formula; symmetry; system; theory; result
orthorhombic Co5Ga6Mn; Immm, #71; (001) slab, 18.0 Å film; r2SCAN; E_surf 1.38 J m-2
β-CCuNS; R3m, #160; -; PBEsol; hole effective mass (harmonic mean over directions) 0.632 mₑ